Calculated properties

| Formula | Space group | Method | Remark | Magnetic moment per atom [μB/atom] |
|---|---|---|---|---|
| Hf-Zr-Cu-Hg compound Hf2Zr2CuHg | P4/mmm, no. 123 | r2SCAN | - | 0.00 |
| indium triiodide | P-3, no. 147 | r2SCAN | - | 0.00 |
| thallium vanadium selenide Tl3VSe4 | Pnma, no. 62 | r2SCAN | - | 0.00 |
| cobalt aluminum silicide CoAl4Si | I4/mcm, no. 140 | r2SCAN | - | 0.00 |
| tristrontium magnesium disilicate | C2/c, no. 15 | r2SCAN | - | 0.00 |
| nickel silicide Ni4Si | I4/m, no. 87 | r2SCAN | the magnetic order is undecided | 0.00 |
| NbHf5Ba5KO18 | Pmmm, no. 47 | r2SCAN | - | 0.00 |
| TmCuTe2 | P3m1 | r2SCAN+rVV10 | 4f moments left out | 0.00 |
| ditantalum boride | P42/mnm, no. 136 | r2SCAN | - | 0.00 |
| gadolinium iron oxide GdFe3O6 | Pnma, no. 62 | r2SCAN | - | 0.00 |
| Ag2CdSiSeS3 | Cm | HSE06 | - | 0.00 |
| Cd8Mg2Sb3As17 | C2, no. 5 | r2SCAN+rVV10 | - | 0.00 |
| CuTa3O8 | Ibam | r2SCANh | - | 0.00 |
| Zr2TiAu4 | I4mm | r2SCAN | - | 0.04 |
| BaSrRuH6 | F-43m | r2SCAN | - | 0.00 |
| hafnium tantalum oxide Hf2Ta2O9 | Pma2, no. 28 | r2SCAN | - | 0.00 |
| potassium cobalt oxide KCoO2 | R-3m, no. 166 | r2SCAN+U | - | 0.00 |
| Y-Mg-Nb compound YMg4Nb3 | P4/mmm, no. 123 | r2SCAN | - | 0.00 |
| Be2Cu3B6O14 | P-43m, no. 215 | r2SCAN+U | the magnetic order is undecided | 0.00 |
| zinc beryllium oxide ZnBe3O4 | I-42m, no. 121 | r2SCAN | - | 0.00 |
| cadmium aluminum tin antimonide CdAl2SnSb4 | I-4, no. 82 | r2SCAN+rVV10 | - | 0.00 |
| Zr-Nb compound ZrNb4 | I4/m, no. 87 | r2SCAN | - | 0.00 |
| yttrium zinc selenide Y5ZnSe4 | I4/m, no. 87 | r2SCAN | - | 0.00 |
| γ-iron(III) oxyhydroxide | Cmc21, no. 36 | r2SCAN+U+rVV10 | - | 0.00 |
| rubidium copper oxide RbCuO | R-3c, no. 167 | r2SCAN+U | - | 0.00 |
| bismuth orthotantalate | C2/c, no. 15 | HSE06 | - | 0.00 |
| Lu2SrH4O2 | I4/mmm, no. 139 | r2SCAN | - | 0.00 |
| magnesium germanium nitride | I-42d, no. 122 | r2SCAN+rVV10 | - | 0.00 |
| Ba-Au-Al compound Ba3Au4Al4 | Immm, no. 71 | r2SCAN | - | 0.00 |
| La3Pd4 | R-3 | r2SCAN | - | 0.00 |
| Sc2Si2Se | P-6m2, no. 187 | r2SCAN | - | 0.00 |
| hexagonal perovskite Ta4Ba5O15 | - | r2SCAN | - | 0.00 |